First-principles data

Q: What does r2SCAN meta-GGA give for InGaZnO₄ (space group R3m) doped with 1.4×10²¹ cm⁻³ Zr on 11.1% of the Ga sites (Ga/Zn layer-ordered crystal, periodic neutral dopants, pristine r2SCAN cell, no SOC) (remark: not checked against measurements)?
A: The EF − EC is 1.286 eV.

Task: estimate the TASK on r2SCAN geometries result for InGaZnO₄ (space group R3m) doped with 3.1×10²¹ cm⁻³ Lu on 25% of the Zn sites (Ga/Zn layer-ordered crystal, periodic neutral dopants, pristine r2SCAN cell, no SOC) (remark: not checked against measurements).
Answer: EF − EC 1.890 eV

Q: What does HSE06 on r2SCAN geometries give for 4H-SiC (P63mc) doped with phosphorus to 1.3×10²¹ cm⁻³ (2.78% of the carbon sites) (r2SCAN cell dimensions of the dopant-free crystal, periodic neutral dopants, h site 4-fold coordinated by Si, local point group 3m, spin-orbit effects excluded) (remark: not checked against measurements; another form is close in energy, and other methods may prefer it)?
A: The rigid-band EF − E_CBM of the pure host at equal electron concentration is 0.377 eV and the DOS at the Fermi level in the rigid-band approximation (undoped host, same electron density) is 7.6e+21 per eV per cm³.

Q: What does LAK on r2SCAN geometries give for cubic SiC (3C, F-43m) with 6.25% of the silicon atoms replaced by bismuth (3.0×10²¹ cm⁻³) (neutral dopants arranged periodically, fixed undoped r2SCAN cell, without spin-orbit interaction) (remark: not checked against measurements)?
A: The Fermi energy above the conduction band edge for jellium doping of the pure host to the same electron density is 0.952 eV.

Q: What does LAK on r2SCAN geometries give for GaN (P63mc) with Se on 2.08% of the N sites (9.2×10²⁰ cm⁻³) (periodic array of neutral dopants, at the undoped r2SCAN lattice, no spin-orbit coupling) (remark: not checked against measurements)?
A: The Fermi energy above the conduction band edge for jellium doping of the pure host to the same electron density is 1.137 eV.

Q: What does r2SCAN meta-GGA give for heavily doped Ge (Fd-3m) with P substituting for 1.56% of the host atoms (6.8×10²⁰ cm⁻³) (periodic charge-neutral doping, pristine r2SCAN lattice constants, SOC not included, using the L-valley conduction band edge) (remark: not checked against measurements; the sampled k-points may miss some valleys)?
A: The EF − EC is 0.380 eV.

Q: What does TASK on r2SCAN geometries give for cubic SiC (3C, F-43m) with 3.12% of the carbon atoms replaced by nitrogen (1.5×10²¹ cm⁻³) (neutral dopants arranged periodically, fixed undoped r2SCAN cell, without spin-orbit interaction) (remark: not checked against measurements)?
A: The rigid-band EF − E_CBM of the pure host at equal electron concentration is 0.688 eV and the DOS at the Fermi level in the rigid-band approximation (undoped host, same electron density) is 3.7e+21 per eV per cm³.

Q: What does LAK on r2SCAN geometries give for the Fd-3m germanium host with antimony impurities at 3.12% occupancy of the Ge site (1.4×10²¹ cm⁻³) (periodic charge-neutral doping, pristine r2SCAN lattice constants, SOC not included, using the L-valley conduction band edge) (remark: not checked against measurements)?
A: The rigid-band EF − E_CBM of the pure host at equal electron concentration is 0.487 eV and the DOS at the Fermi level in the rigid-band approximation (undoped host, same electron density) is 7.5e+21 per eV per cm³.

Task: estimate the HSE06 on r2SCAN geometries result for the P63mc phase of GaN incorporating 1.2×10²¹ Se atoms per cm³ in place of 2.78% of its N atoms (neutral dopants arranged periodically, fixed undoped r2SCAN cell, without spin-orbit interaction) (remark: not checked against measurements).
Answer: rigid-band EF − E_CBM of the pure host at equal electron concentration 1.329 eV and DOS at the Fermi level in the rigid-band approximation (undoped host, same electron density) 2e+21 per eV per cm³

Q: What does TASK on r2SCAN geometries give for F-doped ZnO (P63mc, 1.39% of O sites substituted, 5.9×10²⁰ cm⁻³) (neutral dopants arranged periodically, fixed undoped r2SCAN cell, without spin-orbit interaction) (remark: not checked against measurements)?
A: The EF − EC is 0.785 eV.

Task: estimate the LAK on r2SCAN geometries result for In2O3 (Ia-3) with Cl on 4.17% of the O sites (1.9×10²¹ cm⁻³) (periodic array of neutral dopants, at the undoped r2SCAN lattice, no spin-orbit coupling) (remark: not checked against measurements).
Answer: rigid-band EF − E_CBM of the pure host at equal electron concentration 1.654 eV and DOS at the Fermi level in the rigid-band approximation (undoped host, same electron density) 2.4e+21 per eV per cm³

Task: estimate the r2SCAN meta-GGA result for ZnO (P63mc) with Ge on 1.39% of the Zn sites (5.9×10²⁰ cm⁻³) (periodic array of neutral dopants, at the undoped r2SCAN lattice, no spin-orbit coupling) (remark: not checked against measurements).
Answer: Fermi energy above the conduction band edge for jellium doping of the pure host to the same electron density 1.222 eV

Q: What does HSE06 on r2SCAN geometries give for Si (Fd-3m) with As on 3.12% of the Si sites (1.5×10²¹ cm⁻³) (periodic array of neutral dopants, at the undoped r2SCAN lattice, no spin-orbit coupling) (remark: not checked against measurements)?
A: The rigid-band EF − E_CBM of the pure host at equal electron concentration is 0.358 eV and the DOS at the Fermi level in the rigid-band approximation (undoped host, same electron density) is 7.6e+21 per eV per cm³.

Task: estimate the LAK on r2SCAN geometries result for 4H-SiC (P63mc) doped with antimony to 1.3×10²¹ cm⁻³ (2.78% of the carbon sites) (r2SCAN cell dimensions of the dopant-free crystal, periodic neutral dopants, h site 4-fold coordinated by Si, local point group 3m, spin-orbit effects excluded) (remark: not checked against measurements; another form is close in energy, and other methods may prefer it).
Answer: Fermi energy above the conduction band edge for jellium doping of the pure host to the same electron density 0.372 eV

Task: estimate the r2SCAN meta-GGA result for InGaZnO₄ (space group R3m) doped with 3.1×10²¹ cm⁻³ W on 25% of the In sites (Ga/Zn layer-ordered crystal, periodic neutral dopants, pristine r2SCAN cell, no SOC) (remark: not checked against measurements; dopant states pin the Fermi level, so the carrier count is an estimate).
Answer: rigid-band EF − E_CBM of the pure host at equal electron concentration 0.913 eV and DOS at the Fermi level in the rigid-band approximation (undoped host, same electron density) 1.3e+21 per eV per cm³

Q: What does TASK on r2SCAN geometries give for cubic SiC (3C, F-43m) with 3.7% of the silicon atoms replaced by tellurium (1.8×10²¹ cm⁻³) (neutral dopant in a -43m configuration, repeated periodically, cell clamped at the dopant-free r2SCAN lattice, SO coupling ignored) (remark: not checked against measurements; another form is close in energy, and other methods may prefer it)?
A: The Fermi energy above the conduction band edge for jellium doping of the pure host to the same electron density is 1.148 eV.